formula & space group & case & functional & remark & result \\
\hline
orthorhombic hafnium aluminum silicide (Hf$_2$AlSi$_3$) & #38 & - & r²SCAN & - & shear elastic modulus 98 GPa; Young's modulus 236 GPa \\
cubic Al$_5$AgSe$_4$S$_4$ & #216 & - & HSE & - & atomic volume 20.1 Å3/atom \\
orthorhombic calcium tantalum oxide (CaTa$_2$O$_4$) & #63 & - & r²SCAN & - & bulk modulus K 189 GPa \\
rhombohedral barium platinum oxide (Ba$_4$PtO$_6$) & #167 & (01$\bar{1}$2) surface plane & r²SCAN & - & specific surface energy 0.90 J m-2 \\
tetragonal rubidium barium tantalum oxide (Rb$_2$BaTa$_2$O$_7$) & #139 & - & r²SCAN & - & magnetization M 0.00 μB/atom \\
tetragonal tungsten rhenium silicide (W$_7$ReSi$_4$) & #123 & (0 0 1) surface plane, slab: large & r²SCAN & - & H$_2$O adsorption energy (r2SCAN) -0.92 eV; NH$_3$ adsorption energy (r2SCAN) -1.53 eV; r²SCAN relative adsorption energy ΔΔE_ads(H$_2$O − NH$_3$) 0.61 eV \\
tetragonal ScFePd$_2$ intermetallic & #139 & (1 0 0) surface plane & r²SCAN & - & work function φ 4.01 eV \\
LiSrLaMg3N4 & C2/m & - & r²SCAN & - & shear elastic modulus 78 GPa; Young's modulus 189 GPa \\
orthorhombic W$_2$TaAl$_2$LiN$_6$ & #63 & - & r²SCAN & - & atomic volume 9.2 Å3/atom \\
Li2B5C2N3 & C2221 & - & HSE & - & calculated smallest direct band-gap energy E$_g$,dir 3.02 eV \\
hexagonal Er$_6$Pd$_2$Pt intermetallic & #189 & (10$\bar{1}$0) surface plane & r²SCAN+rVV10 & - & specific surface energy 1.32 J m-2 \\
FeSi-type ruthenium monosilicide & #198 & - & r²SCAN & - & shear elastic modulus 114 GPa; Young's modulus 291 GPa \\
tetragonal cesium strontium tantalum oxide (Cs$_2$SrTa$_2$O$_7$) & #139 & - & r²SCAN+rVV10 & - & formation energy -3.03 eV atom⁻¹ \\
($\bar{2}$ 1 3)-oriented triclinic Ca$_3$V$_{12}$O$_{32}$B surface & #1 & - & r²SCAN & may be polar & specific surface energy 0.61 J m-2 \\
trigonal titanium platinum boride (Ti$_5$Pt$_2$B$_8$) & #164 & - & r²SCAN & - & formation energy -1.01 eV atom⁻¹ \\
orthorhombic actinium indium oxide (AcInO$_3$) & #62 & - & r²SCAN & - & low-frequency dielectric constant 23.2 \\